Computed values

Formula & Case & Functional & Remark & Average effective coordination number of Ba & Mean Ba bond length [Å] & Average effective coordination number of Hf & Mean Hf bond length [Å] & Average effective coordination number of O & Mean O bond length [Å] \\
\hline
tetragonal (P42/nmc) HfO2:Ba with Ba at a cation-site fraction of 3.12% and compensating V_O at an O-site fraction of 1.56% & Hf31BaO63 SQS supercell, one configuration, matched to the polar phase's (111) plane at +3% biaxial strain, own lowest-energy orientation & r²SCAN+rVV10 & the tetragonal cell is distorted, and is tetragonal only on average & 8.1 & 2.651 & 6.4 & 2.128 & 3.2 & 2.131 \\